First-principles data

formula & system & functional & remark & 0 K thermochemical threshold energy [eV] \\
\hline
gas-phase dissociative electron attachment e⁻ + MoMeCl3 → MoMeCl2 + Cl⁻ & - & CCSD(T)//ωB97X-D3(BJ) & not checked against measurements & 0.20 \\
gas-phase dissociative ionization e⁻ + SiF3(SMe) → SiF3 + SMe⁺ + 2 e⁻ & - & B2GP-PLYP-D3(BJ)//ωB97X-D3(BJ) & not checked against measurements & 13.06 \\
gas-phase dissociative electron attachment e⁻ + InMe3 → InMe2⁻ + CH3 & - & ωB97M-V//ωB97X-D3(BJ) & not checked against measurements & 1.50 \\
gas-phase dissociative electron attachment e⁻ + Ge(allyl)Me3 → GeMe3⁻ + allyl & - & B2GP-PLYP-D3(BJ)//ωB97X-D3(BJ) & not checked against measurements & 1.66 \\
gas-phase ion-pair formation e⁻ + GeMe2I2 → GeMe2I⁺ + I⁻ + e⁻ & - & PBE0-D3(BJ)//ωB97X-D3(BJ) & not checked against measurements & 6.72 \\
the gas-phase dissociative ionization e⁻ + SiMe3(SMe) → SiMe3 + SMe⁺ + 2 e⁻ & - & B2GP-PLYP-D3(BJ)//ωB97X-D3(BJ) & not checked against measurements & 12.94 \\
electron-attachment-induced cleavage of vapor-phase TiFCl$_2$ into neutral TiCl$_2$ and the atomic fluorine anion & - & CCSD(T)//ωB97X-D3(BJ) & not checked against measurements & 2.84 \\
the gas-phase dissociative ionization e⁻ + HfCpF → HfCp⁺ + F + 2 e⁻ & - & CCSD(T)//ωB97X-D3(BJ) & not checked against measurements; a ground state's spin is unsure & 12.96 \\
electron-impact cracking of ZrCl$_2$Br gas to ZrCl$_2$⁺ + Br + 2e⁻ & - & B2GP-PLYP-D3(BJ)//ωB97X-D3(BJ) & not checked against measurements & 11.89 \\
the gas-phase dissociative electron attachment e⁻ + SiMe(vinyl) → Si(vinyl)⁻ + CH3 & - & ωB97M-V//ωB97X-D3(BJ) & not checked against measurements & 2.24 \\
gas-phase dissociative electron attachment e⁻ + GeMe2 → GeMe + CH3⁻ & - & ωB97M-V//ωB97X-D3(BJ) & not checked against measurements; a structure keeps a stray imaginary mode & 2.68 \\
gas-phase dissociative ionization e⁻ + AlF3(PMe3) → AlF3⁺ + PMe3 + 2 e⁻ & - & B2GP-PLYP-D3(BJ)//ωB97X-D3(BJ) & not checked against measurements & 15.96 \\
the gas-phase dissociative electron attachment e⁻ + W(SiMe3)F5 → WF5⁻ + SiMe3 & - & B2GP-PLYP-D3(BJ)//ωB97X-D3(BJ) & not checked against measurements & -0.21 \\
the gas-phase dissociative electron attachment e⁻ + CF3Cl → CF3⁻ + Cl & - & r2SCAN-D4//ωB97X-D3(BJ) & not checked against measurements & 2.07 \\
gas-phase dissociative electron attachment e⁻ + PhCHO → Ph + HCO⁻ & parent molecule: benzaldehyde & r2SCAN-D4//ωB97X-D3(BJ) & not checked against measurements & 3.77 \\
gas-phase reaction e + PtOBr$_2$ → PtBr$_2$ + O⁺ + 2e & - & ωB97M-V//ωB97X-D3(BJ) & not checked against measurements; a ground state's spin is unsure & 16.17 \\
gas-phase reaction e + GaCl$_2$(NC$_4$H$_8$) → GaCl(NC$_4$H$_8$) + Cl⁺ + 2e & ligand: pyrrolidino & r2SCAN-D4//ωB97X-D3(BJ) & not checked against measurements & 17.33 \\
the gas-phase ion-pair formation e⁻ + ZnEt(SMe) → Zn(SMe)⁻ + C2H5⁺ + e⁻ & - & r2SCAN-D4//ωB97X-D3(BJ) & not checked against measurements & 9.33 \\
gas-phase ion-pair formation e⁻ + Pd(allyl)2 → Pd(allyl)⁺ + allyl⁻ + e⁻ & - & r2SCAN-D4//ωB97X-D3(BJ) & not checked against measurements & 9.02 \\
electron-attachment-induced cleavage of vapor-phase MoHCl$_3$ into neutral MoCl$_3$ and the atomic hydrogen anion & - & PBE0-D3(BJ)//ωB97X-D3(BJ) & not checked against measurements & 1.73 \\
gas-phase dissociative ionization e⁻ + Zr(iPr)(OMe)3 → Zr(OMe)3 + iPr⁺ + 2 e⁻ & - & B2GP-PLYP-D3(BJ)//ωB97X-D3(BJ) & not checked against measurements & 10.02 \\
the gas-phase ion-pair formation e⁻ + Sb(NH2) → Sb⁺ + NH2⁻ + e⁻ & - & CCSD(T)//ωB97X-D3(BJ) & not checked against measurements; a ground state's spin is unsure; an atom's spin-orbit lowering may be too small & 10.24 \\
CoCl⁻ + F dissociation channel of electron attachment to an isolated CoFCl molecule & - & r2SCAN-D4//ωB97X-D3(BJ) & not checked against measurements & 3.50 \\
gas-phase dissociative electron attachment e⁻ + PMe2(NEt2) → PMe(NEt2) + CH3⁻ & - & ωB97M-V//ωB97X-D3(BJ) & not checked against measurements & 2.92 \\
the gas-phase ion-pair formation e⁻ + TeCl(OMe) → TeCl⁻ + OCH3⁺ (rearranged) + e⁻ & - & r2SCAN-D4//ωB97X-D3(BJ) & not checked against measurements & 7.25 \\
the gas-phase dissociative ionization e⁻ + CoH2Cl → CoHCl + H⁺ + 2 e⁻ & - & ωB97M-V//ωB97X-D3(BJ) & not checked against measurements; unsure, as CCSD(T) disagrees; a ground state's spin is unsure; a species has a lower, rearranged form & 14.15 \\
gas-phase reaction e + CO(OH)$_2$ → HOCO$_2$ + H⁺ + 2e & parent molecule: carbonic acid & PBE0-D3(BJ)//ωB97X-D3(BJ) & - & 18.08 \\
the gas-phase dissociative electron attachment e⁻ + Ni(CO)3(SMe2) → Ni(CO)3⁻ + Me2S & - & PBE0-D3(BJ)//ωB97X-D3(BJ) & not checked against measurements & -0.36 \\
electron-attachment-induced cleavage of vapor-phase SiCl$_2$BrI into neutral SiCl$_2$I and the atomic bromine anion & - & r2SCAN-D4//ωB97X-D3(BJ) & not checked against measurements & 0.36 \\
gas-phase reaction e + Mo(O)H$_2$ → Mo(O)H + H⁺ + 2e & - & r2SCAN-D4//ωB97X-D3(BJ) & not checked against measurements & 16.50 \\
the gas-phase dissociative electron attachment e⁻ + RhOBr2 → RhBr2⁻ + O & - & CCSD(T)//ωB97X-D3(BJ) & not checked against measurements; a large triples correction & 0.26 \\
the gas-phase ion-pair formation e⁻ + BMe(NMe2) → B(NMe2)⁺ + CH3⁻ + e⁻ & - & CCSD(T)//ωB97X-D3(BJ) & not checked against measurements & 11.17 \\